First-principles data

compound, system, theory, remark, binding energy (positive if bound) relative to 2 separate atoms of interstitial F 5.2 Å into the amorphous Al2O3 (Fermi level at the VBM of β-Ga2O3) [eV], binding energy (positive if bound) relative to 2 separate atoms of interstitial F 5.2 Å into the amorphous Al2O3 (Fermi level at mid-gap of β-Ga2O3) [eV]
O vacancy with added 2 F near the interface of amorphous Al2O3 on β-Ga2O3(-201), 1.1 angstroms inside the Al2O3 (amorphous) from interface 1, HSE06, one site in one model; a lower structure may be missing; not checked against measurements, -6.61, 4.81